Computed values

| formula | system | theory | remark | ΔE<sub>el</sub>(separated reactants → product complex) [kJ mol⁻¹] |
|---|---|---|---|---|
| the aqueous cleavage of the Si-O bond of Si(OH)F2-OSiH3 (a cluster model of SiO2) by H3PO4 | 2 further explicit waters, etchant at 1 mol/L, associative path | ωB97M-V/SMD//B3LYP-D4 | this method missed its lab check | -26.5 |
| the aqueous cleavage of the Ge-O bond of Ge(OH)3-OGe(OH)3 (a cluster model of GeO2) by H3PO4 | 4 further explicit waters, etchant at 1 mol/L, associative path | ωB97M-V/SMD//B3LYP-D4 | this method missed its lab check | -65.9 |
| the aqueous cleavage of the Sc-O bond of Sc(OH)2(H2O)-OSi(OH)3 (a cluster model of a silicate of Sc) by F⁻ | 3 further explicit waters, etchant at 1 mol/L, a path on which the metal first binds the new group | ωB97M-V/SMD//B3LYP-D4 | this method missed its lab check; includes the metal's uptake of water; the metal may hold too few waters; forms with a further bridge, which can be much lower, were left out | -131.1 |
| Hf–N bond cleavage in Hf(OH)<sub>3</sub>-NH<sub>2</sub> (a cluster model of an oxidized hafnium nitride surface) by HF<sub>2</sub>⁻ in aqueous solution | 3 additional explicit water molecules, 1 M etchant, pathway in which the metal first binds the incoming group | ωB97M-V/SMD//B3LYP-D4 | this method missed its lab check; includes the metal's uptake of water; the metal may hold too few waters | -255.9 |